cubic Ag<sub>7</sub>Ge [Fm-3m], -0.5% (001) biaxial strain by SOGGA → atomic volume 16.4 A^3/atom
rhombohedral Zn<sub>2</sub>SnSiO<sub>6</sub> [R3], in the Zn<sub>2</sub>SnGeO<sub>6</sub> lattice by r2SCAN (remark: doubtful) → harmonic average of the effective mass of holes over crystal directions 2.658 mₑ